formula	system	theory	remark	result
V_Ga near the interface of Al2O3 on Ga-terminated GaAs(001)	6.1 Å into the GaAs from interface 1, the upper cation-terminated (001) face of GaAs against Al2O3, site bonded to 4 As	r²SCAN	one site in one model; a metastable level in HSE06; the defect moves or rebonds away from this site; not converged with the cell's size; the same calculation in HSE06 missed its lab check	(+1/0) charge transition level above the VBM of GaAs 0.62 eV
an As vacancy near the interface of HfO2 on Ga-terminated GaAs(001)	1.8 Å into the GaAs from interface 1, the upper cation-terminated (001) face of GaAs against HfO2, at a site bonded to 4 Ga	HSE06	one site in one model; one charge is only metastable; the defect moves or rebonds away from this site; not converged with the cell's size; this method missed its lab check	(-3/-4) charge transition level above the VBM of GaAs 2.25 eV; distance below the GaAs CBM of the Fermi level at which charge states -3 and -4 have equal formation energy -1.00 eV; (-3/-4) charge transition level above the a-HfO2 VBM 4.42 eV; energy from the -3/-4 transition level up to the amorphous HfO2 CBM 1.13 eV